First-principles data

1. ordered Ga0.5Al0.5P (P-4m2, No. 115), (110)-plane biaxial strain: -2.4%: DFT (LDA) volume 19.5 Å³/atom
2. GaAlMgO4 (Imma, No. 74): DFT-PBEsol (remark: without LO-TO splitting) highest zone-center phonon frequency 732 cm-1